Simulation summary

HSE06 gives a Mn-for-In substitution in zinc-blende InSb (F-43m) (remark: this charge state isn't settled) a closest manganese–antimony distance, charge state -1 of 2.73 Å and an off-center displacement of Mn (charge state -1) of 0.09 Å.